Simulation summary

## ordered CuIn0.5Al0.5O2 [P-3m1, No. 164]
r²SCAN+D3(BJ)-ATM results
effective mass of electrons: 0.55 mₑ